compound	case	functional	remark	internuclear distance r between the attacked hafnium and the leaving nitrogen [Å]	distance from the molecule-derived F to the attacked Hf site [Å]	r(F_mol···H_transferred) [Å]	N···H distance (leaving atom to transferred atom) [Å]
Hf2Si2O5N2 with an amorphous structure	reaction Hf-N + HF → Hf-F + H-N of one molecule with one Hf-N bond, at one 2.33 Å bond picked for a low transition state, with the attacked Hf bonded to 3 N and 2 O, and the leaving N to 2 Si and 2 Hf at angles of 85°, 87° and 141° to the bond, in the product	r2SCAN+rVV10	a learned potential made the glass; other bonds change too; the molecule falls apart with no barrier; the attacked bond doesn't fully break	2.51	2.19	1.71	1.03